Simulation summary

ωB97M-V/SMD//B3LYP-D4 with no outer waters gives [Ag(C2H4NO2)2]⁻ in aqueous solution (distorted T-shaped, singlet, ligand bound by 2 amine N and 1 carboxyl O; ligand, in any protonation state: glycinate) a lowest Ag–N_amine Wiberg bond index of 0.26 and a highest Wiberg index of the Ag–N(amine) bonds to the ligand of 0.27.